DFT results

compound  space group  case  theory  absorption edge at α = 10 μm⁻¹ [eV]  reflectivity at 589 nm [%]  optical constant n at 589 nm  k at 589 nm  optical constant n at 193 nm  k at 193 nm  measured
4H-SnS2  P6_3mc, no. 186  under 8 GPa  HSE06+D3(BJ)  3.114  25.10  3.008  0.001  3.190  2.039  SnS2 (P-3m1) at ambient pressure: refractive index = 2.85 (at 589 nm, middle principal value)
MgAl2SnO6  P-3m1, no. 164  -  r2SCAN+D3(BJ)  5.368  8.639  1.827  0.083  1.979  0.287  -
AlHf2NbO8  I-4m2  -1.6% biaxial strain in the (001) plane  r²SCAN  4.413  13.46  2.159  0.000  2.656  0.720  -
SnPbMg2Se2Te2  P3m1, no. 156  -  HSE06  2.654  27.16  3.174  0.097  1.532  1.643  -
La6IrO12  R-3, no. 148  ε_biax = +2% in the (0001) plane  r²SCAN  1.760  23.73  2.525  0.904  2.402  0.920  -
Sb2STe2  P2/m  -1% uniaxial strain along [010]  HLE17  1.107  60.69  5.133  3.824  1.153  1.444  -
Ag2Li2TiS4  I-42m, no. 121  -1% uniaxial strain parallel to [001]  HSE06  3.348  17.27  2.422  0.000  1.474  0.972  -
ε-Bi2O3  -  -1% uniaxial strain parallel to [100]  evGW0@PBEsol  4.026  16.24  2.350  0.000  2.382  1.596  unstrained Bi2O3 (P21/c): refractive index = 2.48 (at 580 nm)